Crystal; Symmetry; Functional; Remark; Energy relative to the composition-weighted average of MgLa2N2 and ZnLa2N2 in their I4/mmm forms [meV per atom]
MgZnLa4N4; Cmmm; rev-vdW-DF2; doubtful: it includes the strain energy of another functional's geometry; 7.711